| crystal | case | method | remark | result |
|---|---|---|---|---|
| bare (001) surface of C54-TiSi2 | surface Ti atom (bonded to 8 Si, and to N of the adsorbate; 0.2 Å above the adsorbate-free surface's top heavy atom; one of 2 alike) beside intact adsorbed SiH2(NEt2)2, θ = 0.64 nm⁻² | RPBE ΔSCF on r2SCAN+rVV10 geometries | its lab check passed, but had no case like this; the thin slab distorts; the surface is metastable, as it has a lower form; partly dissociated, with a bond stretched by over 18%; its calibration, in a metal, may not carry over | core-level Ti 2p3/2 binding energy (from the Fermi level, calibrated to one measured line) 454.11 eV |
| bare, unpassivated (100) TiN | surface Ti atom (bonded to 5 N, and to O of the adsorbate; level with the adsorbate-free surface's top heavy atom) beside intact adsorbed N2O, θ = 0.86 nm⁻² | RPBE ΔSCF on r2SCAN+rVV10 geometries | its lab check passed, but had no case like this; its calibration, in a metal, may not carry over; at best metastable, as a reacted form is lower | core-level Ti 2p3/2 binding energy (from the Fermi level, calibrated to one measured line) 455.09 eV |
| TiN(111)/HfO2(001)/TiN(111) heterostructure with HfO2 in the monoclinic phase | Ti atom (bonded to 3 N at 2.10 to 2.11 Å and 2 O at 2.25 to 2.26 Å; in the electrode's outer plane) in a stack | PBEsol ΔSCF on r2SCAN geometries | atoms' shifts narrowly missed their lab check; one small model of the interface | core-level Ti 2p3/2 binding energy (from the Fermi level, calibrated to one measured line) 455.22 eV; core-level Ti 2p binding-energy shift (relative to the mean line inside the electrode) -0.42 eV; initial-state part of the Ti 2p shift (relative to the mean line inside the electrode) -0.28 eV; final-state (screening) part of the Ti 2p shift (relative to the mean line inside the electrode) -0.14 eV |